DFT results

Compound & Symmetry & Case & Functional & Result \\
\hline
MoSe2 & - & sheet, two layers, turned 180°, Se over Mo & DFT (PBEsol) & computed min. direct gap 1.522 eV \\
Al3PSb2 & Imm2 & - & DFT (PBEsol) & theoretical density 3.797 g/cm^3; mean nearest-neighbor separation 2.473 Å; lattice constant a 4.189 Å; unit-cell edge length b 12.56 Å; c-axis lattice parameter 5.909 Å; Sb–neighbour distance averaged over the 4 closest atoms 2.648 Å \\
In2Ga2Sb3P & Cmm2 & 1 + 1 superlattice & PET-OMAD-S (machine-learned potential) & S-wave velocity of the polycrystalline material 2.039 km/s; elastic Debye temperature θD 220.6 K \\
ScGaN2 & C2/m & - & DFT (PBEsol) & theoretical density 5.699 g/cm^3; mean nearest-neighbor separation 2.133 Å; lattice constant a 10.22 Å; unit-cell edge length b 3.087 Å; c-axis lattice parameter 5.336 Å; angle β between the conventional lattice vectors a and c 98.86 degrees \\